Simulation summary

According to r2SCAN+rVV10, TiWCoPt intermetallic [#47] has a theoretical band gap of 0.00 eV.
According to PBEsol, CrGaNbVO8 [Cm] has a shear modulus (VRH average) of 50.37 GPa, a Young's modulus (Voigt–Reuss–Hill average) of 128.4 GPa, a Γ-point frequency of the computational cell's topmost phonon branch of 907.5 cm^-1, a largest atomic spin magnetic moment of 2.360 μ_B, an energy of mixing ΔE_mix (reference states: CrGaV2O8 and CrGaNb2O8, both in space group C2/m) of 8.056 meV atom⁻¹ and a VRH Poisson's ratio of 0.275.